Crystal; Space group; Case; Functional; Remark; Result; experiment
LaVO4; I41/a; -; DFT-HSE06; -; magnetic moment per atom 0.00 μ_B/atom; -
LiFe6Ge5; R-3m, rhombohedral; (0001) slab; DFT-r2SCAN; on the Fe side of (0001), next to Fe; "H2O dissociation barrier relative to the adsorbed molecule at the r2SCAN level 0.66 eV; dissociative adsorption barrier of gas-phase H2O (r2SCAN) 0.23 eV; r2SCAN dissociative adsorption energy of H2O (adjacent fragments) -1.32 eV; r2SCAN transition-state energy for H2O dissociation 0.23 eV"; -
magnesium aluminate spinel; -; -; DFT-r2SCAN; -; "mass per unit volume 3.59 g/cm³; energy relative to competing phases -41 meV per atom; E_coh per atom 6.15 eV atom⁻¹"; density 3.6 g/cm³, cohesive energy 6.101 eV per atom
La2Ni2In; P4/mbm, tetragonal; -; r2SCAN+rVV10; -; bulk elastic modulus 70 GPa; -
LaNi2Si; Cmcm, orthorhombic; (100) slab, spin-restricted; DFT-r2SCAN; -; WF 3.46 eV; -
tetragonal mercuric oxide; -; (213) slab; DFT-r2SCAN; -; E_vac − E_VBM 6.02 eV; -
Na3GdI3Br3; R3, rhombohedral; -; r2SCAN+rVV10; -; "mass per unit volume 4.08 g/cm³; energy relative to competing phases 41 meV per atom; E_coh per atom 3.34 eV atom⁻¹"; -
B2 YRh; Pm-3m; (110) surface; DFT-r2SCAN; -; adsorption energy of the undissociated H2 molecule with the r²SCAN meta-GGA -0.10 eV; -
MnFe8; I4/mmm, tetragonal; (110) slab; DFT-r2SCAN; -; surface formation energy 2.31 J/m2; -
GaTi3N2; P6_3/mmc, hexagonal; -; DFT-r2SCAN; -; bulk elastic modulus 196 GPa; -
Hf4PtAg; P4/mmm, tetragonal; -; r2SCAN+rVV10; -; magnetic moment per atom 0.00 μ_B/atom; -
Hf3PN; Cmcm, orthorhombic; -; DFT-r2SCAN; -; "mass per unit volume 12.56 g/cm³; energy relative to competing phases -33 meV per atom; E_coh per atom 6.92 eV atom⁻¹; total DOS at the Fermi energy 0.26 per eV per atom"; -
Hf3Zr6O; Cmc2_1, orthorhombic; (061) slab; the study of adsorption in HSE06 (starting from r2SCAN's structures); on one of two sides that nearly tie; E_ad of H using HSE06 -1.38 eV; -
MnReF6; R-3, rhombohedral; -; r2SCAN+rVV10; -; "largest atom-resolved magnetic moment 4.19 μB; saturation magnetic polarisation J_s 0.22 T"; -
YHgIn; P6_3mc, hexagonal; (10-12) slab; DFT-r2SCAN; -; surface formation energy 1.02 J/m2; -
Co2Ni6Cu3; R-3m, rhombohedral; -; r2SCAN, from the Fermi surface; -; ⟨ω_p⟩ 6.42 eV; -